Calculated properties

With r²SCAN, we obtain for La-doped wurtzite AlN with La on 16.7% of cation sites, confined to alternate (0001) planes (fully relaxed Al$_{40}$La$_8$N$_{48}$ supercell) (remark: not checked against measurements) a unit-cell edge length a of 3.248 angstrom and a c lattice parameter of 5.235 angstrom.

Calculations on a surface Ru atom (bonded to O and 9 Ru, and to C of the adsorbate; 1.1 Å below the adsorbate-free surface's top heavy atom) beside intact adsorbed COS on O-precovered Ru(0001) (0.25 ML, hcp sites, 2×2) (adsorbed at a surface density of 0.99 × 10¹⁴ per cm²) with r2SCAN ΔSCF on r2SCAN+rVV10 geometries (remark: its lab check passed, but had no case like this; partly dissociated, with a bond stretched by over 18%; at best metastable, as a reacted form is lower) yield a Ru 3d5/2 core-level binding energy (CLBE, Fermi-level reference, aligned to one measured peak) of 280.06 eV, a binding energy offset of the ruthenium 3d5/2 photoemission peak from the substrate's own peak of 0.07 eV, an initial-state term of ΔE$_B$(Ru 3d5/2) relative to the substrate line of 0.09 eV and a final-state contribution to the Ru 3d5/2 core-level shift relative to the substrate peak of -0.02 eV.